DFT results

## diamond cubic Si in Fd-3m, Au on Si's site next to Sn on Si's site, in its lowest form at each charge
HSE06 hybrid DFT results
remark: the spin is unsure
algebraically smallest eigenvalue of Pij, the elastic dipole tensor, in the -1 charge state with EF at the valence-band edge (positive if the crystal expands): -3.1 eV
second-largest principal value of the elastic dipole tensor Pij at q = -1 with the Fermi level at the valence band edge (positive sign for expansion): 13.3 eV
largest principal elastic dipole component, q = -1, Fermi level referenced to and set at the VBM (positive sign for lattice dilation): 14.4 eV

## HfZrO4 in Pc, Al on Zr's site next to a vacancy of O, polar orthorhombic phase, Hf and Zr in alternate (001) planes, charge 0, spin 1/2, on the O site with 2 Hf and 2 Zr at a mean 2.19 Å, about C1 symmetry, nucleus: O with 2 Hf at 2.04 to 2.17 Å and 1 Zr at 2.11 Å, 3.5 Å from the atom with the most spin
DD-PBE0 on HSE06 geometries results
¹⁷O hyperfine coupling (Axx + Ayy + Azz)/3: -5.74 MHz
axial component of the ¹⁷O hyperfine tensor, (A∥ − A_iso)/2: -2.10 MHz
eQV_zz/h at the ¹⁷O nucleus: 1.72 MHz
integrated spin magnetization in the atom's Voronoi volume: 0.025 electrons

## wurtzite Al0.75Sc0.25N with Zr on 6.25% of the cation sites and compensating vacancies on 2.08% of the cation sites, (0001) film at -1% biaxial strain, one quasi-random Al32Sc12Zr3N48 cell, uniform polarization reversal through the layered hexagonal structure
DFT-LDA results
remark: the same calculation in r2SCAN+rVV10 missed its lab check; real films switch at far lower fields
intrinsic coercive field from the maximum slope of the switching path, forward: 21.2 MV/cm
backward-switching intrinsic Ec, from the steepest gradient of the energy–polarization path: 20.7 MV/cm

## MgZn7Se8 in F-43m, #216, Fe in an interstitial position (Fe(i)), ordered alloy, chemical potentials referenced to the elemental phases
HSE06 hybrid DFT results
remark: a lower state may be missing; a hybrid suits this metal reservoir poorly; not checked against measurements
defect formation energy E^f for a mid-gap Fermi level: 1.56 eV
most stable charge state with the Fermi level at midgap: 2 e
E_f(q = +2, EF = E_VBM): -0.94 eV
E_f(q = +1, EF = E_VBM): 0.35 eV

## gas-phase oxidative addition TaHCp2 + Cl2 → TaHCp2Cl2
PBE0-D3(BJ)//ωB97X-D3(BJ) results
remark: the same calculation in ωB97M-V missed its lab check on transition metals' reaction enthalpies; strong spin-orbit coupling is left out
H(products) − H(reactants) at 298 K: -447.9 kJ/mol

## H_i in a-In-Al-O (In:Al = 2:1), mean of the values at the individual sites
r2SCAN meta-GGA results
remark: a learned potential made the glass; not checked against measurements; the RPA puts such levels lower in energy
charge transition level ε(+1/-1) below the CBM with the -1 state restricted to the hydride: -0.92 eV

## bare Ta(110), ordered monolayer of the sulfonic acid C18H38O3S (R-SO3H → RSO3* + ½ H2, R = octadecyl), 4.35 molecules per nm², 1 per cell
rev-vdW-DF2 results
remark: this kind of calculation missed its lab check; such changes were mostly too negative; its size may be too small, as electrons can leak through the layer
work function change upon coating: -3.44 eV

## hexagonal La2O3, C incorporated on the La sublattice (C(La)), total magnetic moment 1 μB for q = 0 and 0 μB for q = -1, metastable configuration at q = 0
DD-r2SCAN results
remark: it has rearranged away from the named sites; one charge is never the lowest (negative U); one vibration describes it poorly; such values missed their lab check
Huang–Rhys factor S for relaxation in charge state 0 from the geometry of charge state -1: 55
effective phonon frequency ħΩ for charge state 0 in the 0/-1 configuration coordinate diagram: 33 meV
Huang–Rhys factor S for relaxation in charge state -1 from the geometry of charge state 0: 40
effective phonon frequency ħΩ for charge state -1 in the 0/-1 configuration coordinate diagram: 47 meV

## splitting of chemisorbed SiFI2 into adsorbed SiFI and an iodine adatom on Si-terminated Mo5Si3(110)
harmonic transition-state theory on RPBE//rev-vdW-DF2 results
remark: further bonds break past the saddle
log10(k1/s⁻¹), forward step, T = 200 °C: 12.3
log10(k1/s⁻¹), forward step, T = 300 °C: 12.4
log10(k1/s⁻¹), forward step, T = 400 °C: 12.4
log10 of the backward rate constant in site⁻¹ s⁻¹ at 300 °C and unit coverages: 1.0

## amorphous phase of In-Ga-Zn-O with 3:2:1 cation stoichiometry, In atom (bonded to 5 O; 3.82 Å from the defect) at an O vacancy holding one H (charge +1; as H on metal; the missing O was bonded to 2 In and 1 Ga; nearest metals Ga at 1.8 Å, In at 2.2 Å, In at 2.3 Å, In at 3.6 Å and Ga at 3.7 Å)
r2SCAN meta-GGA results
remark: such values missed their lab check, which had only other elements; a learned potential made the glass
¹¹⁵In quadrupolar coupling constant C_Q: 256 MHz
ηQ: 0.47

## Si/Ti co-substituted Pca2₁ ZrO2 (Si on 3.12% of cation sites, Ti on 3.12% of cation sites), zero external stress, one Zr30SiTiO64 SQS supercell, one domain, index 1 for the long axis and 3 for the polar axis, pointing along P relative to fluorite
r2SCAN meta-GGA results
remark: not checked against measurements; the polar phase is strongly distorted
stiffness coefficient C44: 67 GPa
stiffness coefficient C55: 38 GPa
stiffness coefficient C66: 65 GPa

## O vacancy complexed with NH near the o-HfO2(100)/a-SiO2 heterointerface, at a depth of 0.3 Å in orthorhombic HfO2, measured from interface 1
HSE06 hybrid DFT results
remark: one site in one model
total spin magnetization in charge state +1: 1 Bohr magnetons
maximum Hirshfeld spin moment on a single atom (O), charge state +1: 0.56 Bohr magnetons